First-principles data

With HSE06 ΔSCF on r²SCAN+rVV10 geometries, we obtain for a surface In atom (bonded to 5 O, and to O of the adsorbate; 1.1 Å below the adsorbate-free surface's top heavy atom) beside intact adsorbed MoO2Cl2 on clean In2O3(111) (bixbyite, space group Ia-3) (coverage 0.56 × 10¹⁴ cm⁻²) (remark: its lab check passed, but had no case like this; at best metastable, as a reacted form is lower) an In 3d5/2 BE shift from the substrate signal of 0.55 eV.